Crystal & Space group & Method & Total magnetic moment per atom [Bohr magnetons per atom] \\
\hline
BaAlGe & P-6m2 & r2SCAN+rVV10 & 0.00 \\
BaPd$_{5}$As$_{3}$ & Cmcm, orthorhombic & r2SCAN & 0.00 \\
high-temperature tetragonal La$_{2}$NiO$_{4}$ & - & r2SCAN & 0.00 \\
AgCu$_{15}$Mo$_{8}$O$_{32}$ & C2, monoclinic & r2SCANh & 0.00 \\